{"formula": "Sr₂SnO₄", "sg": "Cmce, orthorhombic", "case": "Ti atom occupying a Sn lattice site, substitution level 1/4", "xc": "r2SCAN", "energy of substitution [eV]": -4.82}